Calculated properties

DFT (PBEsol) gives the step running along the [1-11] direction on the (110) facet of RuAl (Pm-3m, cubic) (average over 10-fold coordinated Ru atoms (neighbors within 3.09 Å) on the stepped (6 5 -1) surface with 13.4 Å wide terraces and unreconstructed single-layer steps) a z − z_bulk (z along the outward normal of the vicinal surface) of -0.03 angstrom, a mean bond strain with respect to the bulk crystal of -0.5 % and a mean energy of the filled d states (E_F set to zero) of -1.85 eV.